DFT results

Formula, System, Functional, Remark, Energy of interstitial or interstitialcy Al above the most favourable Al configuration there [eV]
Al diffusion along the coincidence interface of Ru(0001) with Si-terminated 3C-SiC(111), "4:3 heterointerface supercell, azimuthal angle 30°, misfit strain of 1.4% and 1.4% accommodated in SiC", r²SCAN, "this method missed its lab check; an idealized interface; metastable, as the host can rebuild around the defect", 3.20